Calculated properties

MoHf [Cmmm]
functional: DFT (PBEsol)
lowest optical phonon frequency at Γ (imaginary shown as negative): 110.2 cm⁻¹

ordered Sn₀.₅Si₀.₅O₂ [Cmmm], biaxially strained by +1% in the (001) plane
functional: PBE+D3
lowest optical phonon frequency at Γ (imaginary shown as negative): 131.3 cm⁻¹

WTe₂, atomically thin sheet
functional: DFT (PBEsol)
lowest optical phonon frequency at Γ (imaginary shown as negative): 121.9 cm⁻¹

Mo₂NbHf₂C₅ [I4/mmm]
functional: PET-MAD-S 1.6 (machine-learned potential)
lowest optical phonon frequency at Γ (imaginary shown as negative): -61.86 cm⁻¹

In₃YN₄ [R3̄m], same cell size and shape as YSc₃N₄
functional: DFT (PBEsol)
lowest optical phonon frequency at Γ (imaginary shown as negative): 98.53 cm⁻¹

SiO₂ [Imma], biaxially strained by +1.6% in the (100) plane
functional: Tersoff (force field)
lowest optical phonon frequency at Γ (imaginary shown as negative): -177.5 cm⁻¹

Ru₂B₃ [P6₃/mmc], biaxially strained by -1% in the (0001) plane
functional: DFT (PBEsol)
lowest optical phonon frequency at Γ (imaginary shown as negative): 125.8 cm⁻¹

NiPdPtSi₆ [Imm2]
functional: PET-OMat-S (machine-learned potential)
lowest optical phonon frequency at Γ (imaginary shown as negative): 73.52 cm⁻¹